Simulation summary

Ge(100)-(2×1) with coadsorbed OH and H (one pair per dimer, all OH along one edge of the dimer row), band of the Hf-Cl stretch of Cl bonded to Hf (the higher in wavenumber of 2 such; one mode per cell) at the reacting site after the step O-H* + HfCl4 → O-HfCl3* + HCl, 1.3 nm² cell; PBEsol (remark: the product may have lower forms); harmonic vibrational frequency: 375 1/cm
4H-silicon carbide [P63mc, no. 186], defect pair of a substitutional magnesium impurity at the silicon site and a carbon-on-silicon antisite defect (MgSi–CSi), 4H polytype, charge 0, C1 but nearly Cs symmetry, local vibrational mode: the 2nd highest of 4; RPBE at r2SCAN's lattice (remark: the ground state's spin is unsure; may lie within the host's longitudinal optical band); harmonic frequency: 972 1/cm
gaseous BH2I⁻, doublet, anion of: iodoborane; ωB97X-D3(BJ); harmonic vibrational frequency of mode 1 of 6 (ascending order): 407 1/cm; harmonic vibrational frequency of mode 2 of 6 (ascending order): 636 1/cm; harmonic vibrational frequency of mode 3 of 6 (ascending order): 735 1/cm; harmonic vibrational frequency of mode 4 of 6 (ascending order): 1082 1/cm; harmonic vibrational frequency of mode 5 of 6 (ascending order): 2492 1/cm; harmonic vibrational frequency of mode 6 of 6 (ascending order): 2600 1/cm
β-Si3N4(0001) with surface densities of 6.0 nm⁻² for NH2 and 6.0 nm⁻² for NH, band of the antisymmetric N-H stretch of hydrogen-bonded NH2 bonded to N (mixed with the N-H stretch of NH bonded to Mo and N; one mode per cell) at the reacting site after the step N-MoF5* + N2H4 → N-MoF4(NHNH2)* + HF (earlier: MoF6 binds at N-H and loses F as HF; one surface proton had also moved), 1.5 nm² cell; rev-vdW-DF2 (remark: such values missed their lab check in r2SCAN+rVV10; the product may have lower forms); harmonic vibrational frequency: 3415 1/cm